Calculated properties

LAK with a full core hole on r2SCAN geometries predicts that an O atom (neighbours Zn at 1.92 Å (which has 4 O), Zn at 1.94 Å (4 O), In at 2.04 Å (5 O)) in amorphous InGaZnO4 of low density (4.75 g/cm³) (defect-free, quenched sample 1, 1 eV broadening, energy scale calibrated to ZnO's measured peak) (remark: not checked against measurements; a learned potential made the glass) has an oxygen K-edge photoabsorption cross section at peak 1 of 3 of 0.84 Mb, an O K-edge absorption cross section at the 2nd of 3 peaks of 0.81 Mb and a peak absorption cross section σ_peak at the oxygen K edge (3rd peak out of 3) of 0.49 Mb.